DFT results

| Crystal | Space group | System | Theory | Remark | DOS within ~0.4 eV of EF [states/eV per atom] | Spin polarisation in the vicinity of the Fermi level [%] | Largest local spin magnetic moment μ_spin [μB] |
|---|---|---|---|---|---|---|---|
| orthorhombic Ni5B2 | Cmmm | spins ferromagnetic | HISS | doubtful: the cell isn't fully relaxed | 0.219 | -16.09 | 0.968 |
| orthorhombic Sc7V2Te2 | Imm2 | - | PBEsol | - | 1.134 | -16.42 | 1.817 |